According to rev-vdW-DF2, the fragmentation of adsorbed Ti(C2H4)Br3 into TiBr3 and C2H4 adspecies on Al-terminated Al3Ti(110) has a Ti-C distance in the transition state (breaking bond) of 3.83 Å, a magnitude of the transition state's imaginary frequency (rigid slab) of 62 cm-1, a net Bader charge on the adsorbate in the transition state of -2.19 e and a zero-point correction to the forward barrier of -0.02 eV.

According to rev-vdW-DF2, the reaction Ti(CH3CH(CH2)CH3)(N(CH3)2)2Cl* + H* → Ti(N(CH3)2)2Cl* + CH3CH(CH3)CH3* on Al-terminated γ-TiAl(110) has a Ti-C distance in the transition state (breaking bond) of 2.29 Å, a C-H distance in the transition state (forming bond) of 1.59 Å, a magnitude of the transition state's imaginary frequency (rigid slab) of 916 cm-1, a net Bader charge on the adsorbate in the transition state of -1.60 e and a zero-point correction to the forward barrier of -0.03 eV.

According to rev-vdW-DF2, the reaction Ti(cyclo[CCHCHCHCHCH])(C6H6)* → Ti(C6H6)* + cyclo[CCHCHCHCHCH]* on N/Ti-terminated TiN(100) has a Ti-C distance in the transition state (breaking bond) of 4.32 Å, a magnitude of the transition state's imaginary frequency (rigid slab) of 51 cm-1, a net Bader charge on the adsorbate in the transition state of -0.08 e and a zero-point correction to the forward barrier of -0.01 eV.

At the rev-vdW-DF2 level, the reaction Ti(CH3NCH2)(N(CH3)2)2(Cp)* → Ti(N(CH3)2)2(Cp)* + CH3NCH2* on Si-terminated C54-TiSi2(111) shows a Ti-C distance in the transition state (breaking bond) of 2.46 Å, a magnitude of the transition state's imaginary frequency (rigid slab) of 451 cm-1, a net Bader charge on the adsorbate in the transition state of -1.05 e and a zero-point correction to the forward barrier of -0.08 eV.